{"compound": "As-site Ga near the Al2O3/GaAs(001) interface with arsenic-terminated GaAs", "system": "3.4 Å into the GaAs from interface 2, the lower As-terminated (001) face of GaAs against Al2O3, at a site bonded to 4 Ga", "method": "HSE", "remark": "one site in one model", "net spin polarization N↑ − N↓ in charge state 0 [μ_B]": 0.00, "distance from the Ga atom to its nearest bonded neighbour, Ga, charge state 0 [Å]": 2.443, "Q(Ga) from IAO analysis, charge state 0 [e]": -0.12}
{"compound": "amorphous In-Zn mixed oxide with a molar In-to-Zn ratio of 1:2", "system": "O atom (bonded to 1 In and 3 Zn; 3.06 Å from the defect) at an O vacancy (charge +2; the missing O was bonded to 2 In and 2 Zn; nearest metals In at 2.4 Å, Zn at 2.5 Å, Zn at 2.7 Å, In at 2.8 Å and Zn at 2.9 Å)", "method": "r²SCAN", "remark": "not checked against measurements; a learned potential made the glass; includes a lasting rearrangement of the glass; without the cell's charged background, about 0.2 eV higher per unit of positive charge; with the core hole its sign may differ", "O 1s BE shift (initial state only) vs. mean O BE of the defect-free film [eV]": 0.31, "change in the atom's initial-state O 1s binding energy on introducing the defect [eV]": 0.14}